Relaxed structures from a DFT study of these cases:
- a Si dangling bond (backed by two C and one O) with added H near the interface of SiO2 on 3C-SiC(001)
- a Si dangling bond (backed by two C and one O) near the interface of SiO2 on 3C-SiC(001)

They can include metastable forms and reference structures, such as a clean host or a free molecule. Learned potentials proposed many of the starting structures, and made any amorphous part.

A periodic cell (C78H5O73Si115, net moment 1 μB), relaxed in HSE06:
271
Lattice="11.1075 0 0 0 11.1075 0 -0.1106 0.0159 25.7535" pbc="T T T"
O 3.436 0.271 0.015
O 10.161 1.261 0.003
O 9.46 7.999 0.029
O 4.935 9.2 0.036
O 0.628 10.065 0.014
Si 0.568 4.383 0.501
Si 3.502 5.717 0.502
Si 7.886 4.891 0.563
Si 5.768 7.932 0.611
Si 8.601 9.254 0.608
Si 2.708 1.562 0.681
Si 10.981 0.113 0.833
Si 6.662 1.008 0.768
Si 9.379 2.446 0.831
Si 5.151 3.362 0.841
Si 10.225 6.856 0.845
Si 1.474 8.872 0.766
Si 4.186 10.297 0.914
C 2.064 5.069 1.567
C 4.603 6.843 1.618
C 6.467 4.303 1.742
C 7.193 8.571 1.678
C 1.261 0.944 1.774
C 3.816 2.528 1.833
C 10.641 3.433 1.773
C 8.911 5.939 1.771
C 0.394 7.764 1.819
C 9.698 10.267 1.787
C 5.498 0.052 1.888
C 8.037 1.69 1.858
C 2.862 9.449 1.873
Si 2.912 3.845 2.801
Si 5.524 5.59 2.769
Si 1.262 6.406 2.78
Si 8.026 7.255 2.803
Si 3.749 8.099 2.818
Si 8.873 0.414 2.906
Si 0.409 2.197 2.868
Si 7.244 3.021 2.903
Si 9.779 4.697 2.875
Si 10.591 9.004 2.894
Si 6.373 9.841 2.862
Si 2.059 10.747 2.926
Si 4.65 1.303 2.96
C 10.206 1.304 3.936
C 4.219 4.727 3.872
C 11.075 5.572 3.909
C 6.76 6.436 3.915
C 2.508 7.243 3.916
C 9.308 8.115 3.926
C 5.059 8.966 3.907
C 3.352 0.457 4.007
C 5.941 2.179 3.987
C 1.666 3.032 3.96
C 8.512 3.864 3.982
C 0.768 9.87 3.968
C 7.621 10.674 3.989
Si 11.04 0.034 5.05
Si 9.357 2.576 5.045
Si 5.063 3.461 5.021
Si 0.801 4.302 5.027
Si 7.631 5.157 5.022
Si 3.366 5.987 5
Si 10.197 6.846 5.003
Si 5.914 7.706 5.012
Si 1.645 8.551 5.006
Si 8.479 9.398 5.042
Si 4.214 10.252 5.031
Si 6.781 0.87 5.053
Si 2.503 1.747 5.06
C 5.493 0.01 6.124
C 1.218 0.885 6.135
C 8.071 1.72 6.124
C 3.791 2.599 6.126
C 10.634 3.439 6.129
C 6.347 4.307 6.107
C 2.078 5.151 6.101
C 8.919 6.001 6.11
C 4.63 6.857 6.095
C 0.364 7.705 6.093
C 7.196 8.556 6.115
C 2.923 9.407 6.106
C 9.765 10.264 6.118
Si 8.92 0.435 7.206
Si 4.643 1.299 7.206
Si 0.369 2.155 7.227
Si 7.209 3.012 7.189
Si 2.916 3.875 7.192
Si 9.771 4.718 7.209
Si 5.484 5.587 7.179
Si 1.22 6.431 7.186
Si 8.068 7.292 7.194
Si 3.774 8.133 7.192
Si 10.631 8.987 7.193
Si 6.355 9.839 7.21
Si 2.071 10.697 7.205
C 4.182 4.743 8.249
C 6.768 6.446 8.249
C 3.351 0.448 8.297
C 10.193 1.28 8.301
C 5.94 2.156 8.281
C 1.654 3.018 8.306
C 8.484 3.85 8.292
C 11.06 5.577 8.293
C 2.481 7.298 8.276
C 9.366 8.135 8.29
C 5.055 8.993 8.283
C 0.789 9.841 8.292
C 7.655 10.685 8.293
Si 5.034 3.455 9.299
Si 7.627 5.176 9.313
Si 3.326 6.017 9.347
Si 6.811 0.866 9.366
Si 2.505 1.734 9.392
Si 9.341 2.554 9.386
Si 0.798 4.296 9.391
Si 10.221 6.86 9.39
Si 5.914 7.71 9.351
Si 1.631 8.567 9.388
Si 8.527 9.411 9.389
Si 4.202 10.27 9.377
Si 11.043 11.106 9.401
C 6.231 4.441 10.306
C 5.528 0.018 10.412
C 3.825 2.613 10.445
C 8.917 5.974 10.412
C 4.581 6.887 10.421
C 7.239 8.53 10.415
C 1.2 0.87 10.471
C 8.128 1.627 10.487
C 10.62 3.401 10.457
C 2.072 5.184 10.473
C 0.387 7.724 10.527
C 2.892 9.425 10.479
C 9.809 10.229 10.545
H 6.7 3.707 10.95
Si 4.693 1.3 11.487
Si 2.956 3.916 11.522
Si 9.744 4.681 11.486
Si 5.427 5.63 11.487
Si 8.088 7.239 11.504
Si 3.745 8.131 11.54
Si 6.386 9.816 11.453
Si 0.371 2.142 11.578
Si 1.216 6.442 11.625
Si 2.052 10.724 11.565
Si 8.978 0.374 11.69
Si 10.652 8.97 11.688
Si 7.553 2.463 12.005
C 3.404 0.481 12.521
C 1.707 3.019 12.548
C 6.76 6.401 12.509
C 5.092 8.992 12.481
C 10.986 5.526 12.572
C 7.625 10.567 12.636
C 5.938 2.026 12.739
C 8.524 3.848 12.656
C 4.213 4.763 12.659
C 9.355 8.02 12.717
C 10.236 1.319 12.835
C 2.495 7.279 12.807
C 0.808 9.911 12.813
Si 5.98 7.744 13.521
Si 4.24 10.27 13.505
Si 2.678 1.821 13.59
Si 5.082 3.428 13.643
Si 0.792 4.26 13.571
Si 7.481 5.07 13.592
Si 8.364 9.233 13.745
Si 6.626 0.555 13.77
Si 9.951 6.538 13.755
Si 1.854 8.75 13.849
Si 9.485 2.777 13.874
Si 3.608 6.13 13.877
Si 0.234 0.261 13.961
O 3.853 2.639 14.419
O 6.286 4.264 14.406
H 1.734 4.93 14.425
O 8.615 5.854 14.434
O 4.87 7.022 14.402
O 3.164 9.521 14.413
O 1.582 1.05 14.484
O 10.804 3.501 14.481
O 7.094 8.462 14.454
O 5.323 10.962 14.456
H 9.212 9.735 14.816
O 7.515 0.571 15.109
O 10.85 6.558 15.089
O 8.596 2.75 15.248
O 1.153 8.567 15.289
O 3.226 5.698 15.399
O 10.686 0.052 15.451
Si 7.915 1.645 16.222
Si 0.442 7.469 16.201
Si 10.579 0.731 16.929
O 2.083 4.059 16.935
Si 2.666 5.558 16.897
H 5.933 9.586 16.946
O 0.222 2.157 16.979
O 6.603 2.058 17.053
O 1.467 6.625 17.105
O 10.465 8.144 17.146
O 9.01 1.022 17.207
Si 1.181 3.098 17.852
O 5.969 9.57 17.903
O 5.744 4.27 17.977
O 3.718 5.838 18.09
O -0.018 10.888 18.127
O 6.089 6.92 18.189
Si 6.105 2.762 18.421
O 8.261 8.314 18.408
O 2.18 2.069 18.595
Si 5.231 5.644 18.642
Si 9.777 7.859 18.573
Si 6.681 8.345 18.673
O 0.333 4.07 18.831
O 9.831 6.268 18.89
O 4.81 2.04 19.119
O 7.389 2.799 19.4
Si 10.622 10.45 19.616
Si 3.304 2.182 19.736
Si 10.563 5.087 19.722
O 10.542 8.817 19.655
O 9.126 10.984 19.893
O 5.439 5.498 20.24
O 6.457 8.575 20.262
O 3.141 3.655 20.355
O 9.477 4.14 20.457
O 0.466 0.052 20.713
Si 8.188 3.206 20.745
O 0.395 5.927 20.736
O 6.684 0.018 20.889
O 2.865 1.174 20.927
O 2.057 8.227 20.882
O 4.319 9.736 21.127
Si 8.267 0.273 21.191
Si 5.922 9.729 21.261
O 8.567 1.831 21.514
O 2.897 5.904 21.474
Si 1.545 6.78 21.451
O 7.2 4.049 21.677
Si 5.923 5.01 21.703
Si 1.6 0.555 21.753
Si 3.207 4.368 21.793
Si 3.023 9.13 21.862
O 4.696 4.205 22.379
O 8.72 10.394 22.418
O 2.166 10.348 22.483
O 6.306 6.261 22.612
O 2.134 3.834 22.845
O 6.341 9.469 22.812
O 1.012 1.563 22.903
O 1.13 7.014 23.009
O 3.462 8.181 23.097
O 8.211 7.804 23.347
Si 7.869 9.393 23.374
Si 1.456 2.809 23.866
Si 7.11 6.74 23.903
Si 2.376 7.373 23.981
O 2.976 6.102 24.729
O 0.392 3.591 24.812
O 7.698 5.583 24.842
O 6.068 7.372 24.938
O 8.071 9.878 24.904
O 2.454 2.385 25.05
O 1.957 8.24 25.222
H 7.048 0.241 25.429
O 5.76 2.227 25.731
O 8.503 3.567 25.718
O 4.33 4.512 25.737
O 10.874 5.773 25.708

A periodic cell (C78H5O73Si115, charge -1), relaxed in HSE06:
271
Lattice="11.1075 0 0 0 11.1075 0 -0.1106 0.0159 25.7535" pbc="T T T"
O 3.44 0.262 0.025
O 10.165 1.256 0.013
O 9.463 7.992 0.036
O 4.936 9.192 0.045
O 0.631 10.06 0.025
Si 0.571 4.38 0.514
Si 3.507 5.71 0.513
Si 7.889 4.883 0.576
Si 5.772 7.926 0.623
Si 8.603 9.247 0.62
Si 2.711 1.553 0.693
Si 10.983 0.108 0.847
Si 6.664 1.001 0.783
Si 9.382 2.44 0.843
Si 1.476 8.866 0.781
Si 5.154 3.354 0.852
Si 10.228 6.851 0.857
Si 4.19 10.288 0.928
C 2.068 5.063 1.574
C 4.608 6.835 1.625
C 6.47 4.296 1.749
C 7.197 8.565 1.686
C 1.265 0.937 1.783
C 3.819 2.521 1.841
C 10.645 3.427 1.781
C 8.915 5.933 1.78
C 0.396 7.757 1.83
C 9.7 10.261 1.796
C 5.501 0.043 1.899
C 8.04 1.682 1.868
C 2.865 9.44 1.883
Si 2.916 3.838 2.813
Si 5.528 5.582 2.783
Si 1.266 6.4 2.795
Si 8.029 7.249 2.816
Si 3.753 8.09 2.832
Si 8.875 0.406 2.921
Si 0.412 2.191 2.88
Si 7.246 3.014 2.916
Si 9.784 4.691 2.889
Si 10.593 8.998 2.909
Si 6.376 9.832 2.878
Si 2.063 10.74 2.94
Si 4.652 1.296 2.974
C 10.21 1.297 3.941
C 4.222 4.719 3.878
C 11.081 5.566 3.92
C 6.764 6.429 3.921
C 2.513 7.233 3.927
C 9.311 8.107 3.935
C 5.062 8.954 3.917
C 3.355 0.449 4.015
C 5.944 2.172 3.995
C 1.669 3.027 3.966
C 8.516 3.858 3.988
C 0.771 9.862 3.976
C 7.624 10.663 4
Si 5.067 3.454 5.036
Si 0.81 4.296 5.045
Si 7.634 5.152 5.034
Si 3.373 5.977 5.017
Si 10.201 6.839 5.018
Si 5.917 7.695 5.031
Si 1.649 8.544 5.02
Si 4.217 10.242 5.045
Si 11.042 0.027 5.062
Si 6.782 0.861 5.069
Si 2.506 1.742 5.072
Si 9.361 2.57 5.056
Si 8.48 9.386 5.06
C 1.222 0.878 6.138
C 8.078 1.713 6.124
C 3.79 2.593 6.13
C 10.637 3.436 6.132
C 6.352 4.304 6.11
C 2.092 5.142 6.119
C 8.922 5.996 6.117
C 4.637 6.84 6.109
C 0.369 7.698 6.102
C 7.198 8.541 6.132
C 2.925 9.398 6.115
C 9.768 10.257 6.124
C 5.493 11.104 6.13
Si 8.915 0.427 7.22
Si 4.644 1.294 7.212
Si 0.374 2.153 7.231
Si 7.21 3.004 7.191
Si 2.941 3.866 7.226
Si 9.771 4.713 7.221
Si 5.49 5.566 7.21
Si 1.228 6.423 7.202
Si 8.068 7.273 7.22
Si 3.779 8.119 7.204
Si 10.631 8.981 7.205
Si 6.358 9.834 7.23
Si 2.075 10.693 7.218
C 5.939 2.149 8.242
C 3.35 0.444 8.306
C 10.201 1.276 8.293
C 1.651 3.017 8.306
C 8.488 3.844 8.292
C 4.218 4.716 8.295
C 11.06 5.577 8.298
C 6.775 6.414 8.282
C 2.489 7.287 8.288
C 9.366 8.132 8.297
C 5.057 8.972 8.286
C 0.79 9.835 8.298
C 7.649 10.69 8.303
Si 6.782 0.9 9.402
Si 2.494 1.74 9.406
Si 9.351 2.548 9.383
Si 5.101 3.404 9.393
Si 0.801 4.3 9.4
Si 7.625 5.134 9.372
Si 3.343 6 9.363
Si 10.22 6.862 9.4
Si 5.921 7.692 9.369
Si 1.633 8.56 9.398
Si 8.519 9.417 9.392
Si 4.203 10.25 9.384
Si 11.037 11.104 9.405
C 8.927 5.981 10.42
C 4.604 6.854 10.439
C 7.245 8.523 10.423
C 5.517 11.065 10.404
C 1.186 0.868 10.475
C 8.14 1.67 10.487
H 5.95 2.135 10.483
C 3.762 2.63 10.453
C 10.622 3.412 10.454
C 6.355 4.31 10.465
C 2.065 5.199 10.481
C 0.38 7.734 10.533
C 2.892 9.41 10.485
C 9.793 10.247 10.544
Si 4.764 1.348 11.44
Si 6.381 9.814 11.449
Si 7.175 2.915 11.513
Si 2.937 3.923 11.53
Si 9.732 4.682 11.495
Si 5.47 5.581 11.504
Si 8.088 7.24 11.51
Si 3.759 8.118 11.546
Si 8.946 0.426 11.648
Si 0.353 2.151 11.575
Si 1.211 6.452 11.63
Si 2.065 10.735 11.563
Si 10.642 8.989 11.687
C 3.419 0.504 12.489
C 6.763 6.42 12.527
C 5.095 8.993 12.488
C 1.686 3.026 12.556
C 8.451 3.836 12.585
C 10.984 5.537 12.578
C 7.622 10.61 12.619
C 5.996 2.084 12.749
C 4.205 4.764 12.671
C 9.348 8.035 12.72
C 10.183 1.329 12.826
C 2.496 7.288 12.814
C 0.802 9.924 12.814
Si 5.981 7.757 13.53
Si 4.24 10.3 13.476
Si 2.679 1.82 13.567
Si 0.764 4.255 13.58
Si 7.48 5.068 13.585
Si 6.625 0.61 13.738
Si 5.088 3.426 13.656
Si 8.359 9.27 13.729
Si 9.407 2.801 13.802
Si 9.944 6.549 13.752
Si 1.864 8.771 13.846
Si 0.207 0.279 13.946
Si 3.618 6.138 13.871
O 3.841 2.639 14.419
O 10.723 3.511 14.435
O 6.269 4.305 14.422
O 8.623 5.842 14.434
O 4.87 7.034 14.418
O 3.172 9.553 14.402
O 5.32 11.013 14.415
O 1.561 1.064 14.457
H 1.68 4.887 14.489
O 7.095 8.498 14.454
H 9.22 9.764 14.793
O 7.51 0.558 15.098
O 10.836 6.59 15.094
O 8.531 2.764 15.194
O 1.187 8.576 15.302
O 3.211 5.709 15.394
O 10.681 0.067 15.452
Si 7.895 1.658 16.186
Si 0.452 7.485 16.196
Si 10.568 0.764 16.911
Si 2.672 5.575 16.892
H 5.976 9.595 16.928
O 6.588 2.059 17.043
O 0.23 2.182 16.967
O 2.117 4.066 16.966
O 1.458 6.622 17.112
O 9.005 1.079 17.189
O 10.486 8.168 17.154
Si 1.189 3.107 17.852
O 5.977 9.566 17.886
O 5.735 4.271 17.989
O 3.728 5.871 18.084
O -0.041 10.926 18.124
O 6.116 6.917 18.193
Si 6.099 2.758 18.411
O 8.274 8.33 18.415
O 2.166 2.065 18.609
Si 5.234 5.655 18.64
Si 9.793 7.878 18.572
Si 6.692 8.351 18.666
O 0.337 4.079 18.833
O 9.843 6.287 18.897
O 4.804 2.036 19.117
O 7.38 2.792 19.397
Si 10.614 10.474 19.61
Si 3.302 2.18 19.737
Si 10.565 5.094 19.718
O 10.548 8.841 19.657
O 9.114 10.993 19.899
O 5.433 5.517 20.243
O 6.455 8.586 20.253
O 3.143 3.653 20.359
O 9.472 4.143 20.442
O 0.459 0.073 20.711
Si 8.183 3.209 20.734
O 0.392 5.921 20.75
O 6.675 0.023 20.902
O 2.869 1.174 20.933
O 2.054 8.22 20.89
O 4.316 9.732 21.135
Si 8.259 0.279 21.199
Si 5.92 9.727 21.264
O 8.559 1.84 21.517
O 2.897 5.899 21.481
Si 1.545 6.773 21.461
O 7.202 4.062 21.665
Si 5.924 5.021 21.7
Si 1.596 0.561 21.753
Si 3.212 4.364 21.798
Si 3.016 9.127 21.869
O 4.703 4.205 22.376
O 8.713 10.398 22.425
O 2.154 10.347 22.478
O 6.307 6.262 22.621
O 6.341 9.461 22.812
O 1.011 1.566 22.906
O 2.146 3.826 22.854
O 1.133 7.005 23.02
O 3.457 8.184 23.106
O 8.213 7.8 23.349
Si 7.869 9.389 23.382
Si 1.461 2.805 23.877
Si 7.115 6.736 23.915
Si 2.378 7.369 23.994
O 2.989 6.102 24.737
O 0.401 3.592 24.819
O 7.699 5.575 24.849
O 6.074 7.374 24.945
O 8.074 9.87 24.91
O 2.457 2.369 25.055
O 1.948 8.233 25.23
H 7.049 0.236 25.441
O 5.763 2.218 25.74
O 8.507 3.56 25.726
O 4.33 4.501 25.743
O 10.877 5.769 25.716

A periodic cell (C78H5O73Si115, charge +1), relaxed in HSE06:
271
Lattice="11.1075 0 0 0 11.1075 0 -0.1106 0.0159 25.7535" pbc="T T T"
O 3.44 0.266 0.015
O 10.165 1.253 0.005
O 9.465 7.994 0.031
O 4.941 9.194 0.037
O 0.633 10.056 0.016
Si 0.572 4.376 0.499
Si 3.504 5.712 0.497
Si 7.891 4.886 0.56
Si 5.773 7.925 0.608
Si 8.605 9.248 0.606
Si 2.712 1.558 0.677
Si 10.985 0.106 0.832
Si 6.666 1.001 0.766
Si 9.384 2.439 0.829
Si 5.156 3.357 0.838
Si 10.23 6.85 0.843
Si 1.481 8.864 0.766
Si 4.191 10.29 0.911
C 2.068 5.063 1.569
C 4.607 6.838 1.619
C 6.472 4.297 1.742
C 7.198 8.565 1.679
C 1.266 0.938 1.774
C 3.821 2.523 1.833
C 10.644 3.427 1.775
C 8.916 5.934 1.773
C 0.399 7.758 1.822
C 9.703 10.261 1.79
C 5.503 0.045 1.89
C 8.042 1.682 1.861
C 2.867 9.443 1.875
Si 2.916 3.84 2.797
Si 5.528 5.585 2.765
Si 1.267 6.399 2.778
Si 8.03 7.249 2.799
Si 3.754 8.092 2.815
Si 8.877 0.406 2.906
Si 0.413 2.191 2.864
Si 7.249 3.016 2.899
Si 9.784 4.691 2.873
Si 10.595 8.998 2.893
Si 6.378 9.833 2.86
Si 2.064 10.742 2.923
Si 4.654 1.298 2.956
C 10.21 1.297 3.939
C 4.224 4.721 3.874
C 11.079 5.567 3.912
C 6.765 6.429 3.916
C 2.513 7.237 3.92
C 9.311 8.107 3.93
C 5.065 8.958 3.911
C 3.357 0.451 4.009
C 5.946 2.173 3.988
C 1.67 3.027 3.961
C 8.517 3.859 3.983
C 0.773 9.863 3.97
C 7.625 10.663 3.995
Si 11.045 0.028 5.046
Si 6.785 0.863 5.049
Si 9.363 2.571 5.04
Si 5.068 3.456 5.015
Si 0.806 4.298 5.023
Si 7.636 5.152 5.017
Si 3.373 5.981 4.998
Si 10.201 6.84 5.002
Si 5.919 7.698 5.011
Si 1.65 8.545 5.003
Si 8.483 9.385 5.044
Si 4.218 10.245 5.026
Si 2.508 1.742 5.054
C 1.224 0.88 6.136
C 8.076 1.715 6.124
C 3.795 2.595 6.127
C 10.639 3.435 6.132
C 6.352 4.302 6.109
C 2.083 5.148 6.105
C 8.922 5.994 6.117
C 4.639 6.849 6.103
C 0.368 7.7 6.096
C 7.2 8.539 6.131
C 2.928 9.402 6.109
C 9.77 10.256 6.12
C 5.497 11.11 6.127
Si 8.926 0.43 7.197
Si 4.643 1.292 7.196
Si 0.378 2.152 7.219
Si 7.214 3.007 7.178
Si 2.918 3.87 7.185
Si 9.779 4.715 7.205
Si 5.491 5.577 7.18
Si 1.225 6.428 7.184
Si 8.07 7.27 7.21
Si 3.779 8.128 7.189
Si 10.634 8.981 7.191
Si 6.357 9.831 7.206
Si 2.075 10.692 7.2
C 3.354 0.446 8.3
C 10.202 1.275 8.296
C 5.943 2.156 8.276
C 1.661 3.015 8.309
C 8.491 3.838 8.296
C 4.185 4.743 8.251
C 11.063 5.576 8.298
C 6.771 6.404 8.294
C 2.485 7.296 8.279
C 9.368 8.129 8.298
C 5.062 8.984 8.288
C 0.793 9.838 8.294
C 7.659 10.684 8.291
Si 6.804 0.859 9.347
Si 5.02 3.448 9.277
Si 3.328 6.019 9.346
Si 2.505 1.731 9.392
Si 9.368 2.554 9.366
Si 0.808 4.299 9.387
Si 7.655 5.132 9.353
Si 10.228 6.861 9.392
Si 5.921 7.705 9.358
Si 1.636 8.568 9.386
Si 8.529 9.41 9.384
Si 4.204 10.264 9.372
Si 11.051 11.106 9.393
C 5.532 0.017 10.406
C 3.83 2.616 10.45
C 6.234 4.38 10.372
C 8.926 5.973 10.429
C 4.583 6.892 10.426
C 7.245 8.532 10.421
C 1.198 0.873 10.477
C 8.124 1.651 10.476
C 10.627 3.405 10.455
C 2.077 5.19 10.476
C 0.389 7.732 10.529
C 2.895 9.427 10.482
C 9.808 10.242 10.54
H 6.131 3.619 11.168
Si 6.389 9.824 11.448
Si 4.7 1.293 11.478
Si 2.956 3.922 11.523
Si 9.77 4.689 11.487
Si 5.418 5.658 11.504
Si 8.095 7.247 11.509
Si 3.746 8.139 11.547
Si 0.369 2.15 11.577
Si 1.225 6.453 11.626
Si 2.054 10.728 11.563
Si 8.981 0.381 11.666
Si 10.657 8.98 11.687
Si 7.439 2.707 11.754
C 3.409 0.49 12.515
C 1.708 3.024 12.549
C 6.764 6.413 12.515
C 5.099 9.004 12.482
C 8.508 3.843 12.634
C 10.999 5.535 12.574
C 7.635 10.599 12.626
C 6.002 2.058 12.706
C 4.216 4.769 12.666
C 9.36 8.031 12.717
C 10.198 1.332 12.837
C 2.499 7.29 12.814
C 0.808 9.924 12.815
Si 5.984 7.761 13.527
Si 4.241 10.281 13.5
Si 2.678 1.823 13.583
Si 0.803 4.272 13.574
Si 7.481 5.085 13.601
Si 5.094 3.44 13.654
Si 8.377 9.254 13.743
Si 6.639 0.568 13.762
Si 9.968 6.553 13.756
Si 9.476 2.792 13.88
Si 3.609 6.143 13.893
Si 1.856 8.764 13.859
Si 0.217 0.266 13.97
O 3.875 2.625 14.4
O 6.291 4.279 14.415
H 1.744 4.922 14.442
O 8.636 5.849 14.423
O 4.877 7.034 14.405
O 7.102 8.49 14.445
O 3.171 9.537 14.414
O 5.322 11.01 14.428
O 1.569 1.062 14.464
O 10.789 3.521 14.459
H 9.231 9.764 14.804
O 7.537 0.599 15.086
O 10.871 6.574 15.081
O 8.575 2.776 15.234
O 1.154 8.588 15.295
O 3.229 5.705 15.405
O 10.678 0.066 15.456
Si 7.908 1.666 16.226
Si 0.444 7.486 16.211
Si 10.578 0.746 16.941
O 2.073 4.07 16.927
Si 2.665 5.566 16.91
O 6.587 2.067 17.037
O 0.224 2.169 16.969
H 5.876 9.555 16.969
O 1.473 6.642 17.105
O 10.45 8.151 17.136
O 9.008 1.049 17.201
Si 1.181 3.107 17.857
O 5.959 9.571 17.922
O 5.736 4.271 17.976
O 3.715 5.841 18.097
O -0.025 10.896 18.128
O 6.084 6.922 18.189
Si 6.096 2.763 18.422
O 8.254 8.316 18.404
O 2.18 2.075 18.588
Si 9.769 7.86 18.572
Si 5.23 5.645 18.65
Si 6.676 8.343 18.687
O 0.332 4.077 18.832
O 9.83 6.269 18.875
O 4.805 2.034 19.112
O 7.389 2.793 19.386
O 10.543 8.816 19.646
Si 10.618 10.448 19.621
Si 3.301 2.178 19.737
Si 10.554 5.092 19.723
O 9.119 10.977 19.887
O 5.436 5.497 20.244
O 6.464 8.569 20.275
O 3.144 3.65 20.356
O 9.465 4.143 20.447
O 0.461 0.048 20.716
Si 8.182 3.201 20.738
O 0.379 5.934 20.739
O 6.681 0.014 20.891
O 2.858 1.167 20.921
O 2.051 8.226 20.883
O 4.319 9.729 21.127
Si 8.264 0.269 21.189
Si 5.921 9.725 21.269
O 8.569 1.828 21.503
O 2.884 5.9 21.467
Si 1.536 6.78 21.453
O 7.187 4.033 21.67
Si 5.92 5.005 21.707
Si 1.598 0.548 21.755
Si 3.201 4.368 21.793
Si 3.021 9.124 21.863
O 4.688 4.211 22.386
O 8.721 10.393 22.416
O 2.166 10.343 22.485
O 6.317 6.253 22.612
O 2.127 3.831 22.843
O 6.341 9.469 22.82
O 1.012 1.555 22.907
O 1.126 7.011 23.014
O 3.463 8.173 23.096
O 8.216 7.804 23.35
Si 7.873 9.392 23.373
Si 1.456 2.803 23.864
Si 7.119 6.736 23.902
Si 2.377 7.365 23.979
O 2.974 6.091 24.726
O 0.392 3.58 24.816
O 7.711 5.581 24.843
O 6.072 7.359 24.939
O 8.079 9.876 24.905
O 2.458 2.384 25.05
O 1.971 8.228 25.23
H 7.054 0.232 25.43
O 5.765 2.22 25.732
O 8.505 3.559 25.721
O 4.335 4.508 25.739
O 10.88 5.767 25.709
